SnSiO4 (P63)
functional: LDA
remark: doubtful: it includes the strain energy of another functional's geometry
formation energy: -2.25 eV per atom

KGaO₂ (I4̄2d)
functional: r²SCAN
formation energy: -2.06 eV per atom

Cd₇S₆Se (R3m)
functional: r²SCAN
formation energy: -0.81 eV per atom

Ru₂PtNi (Cmmm)
functional: LAK
formation energy: 0.15 eV per atom

K₃WS₄ (I4̄3m)
functional: PET-MAD-S 1.6 (machine-learned potential)
formation energy: -1.16 eV per atom

GaPTe2 (R-3m)
functional: GGA-PBEsol
formation energy: 0.03 eV per atom

ordered Zn₂Ga₀.₅Al₀.₅ (Pmmm)
functional: r²SCAN
formation energy: 0.06 eV per atom

Mg3Hg5S5Te3 (P3m1)
functional: r²SCAN
formation energy: -0.63 eV per atom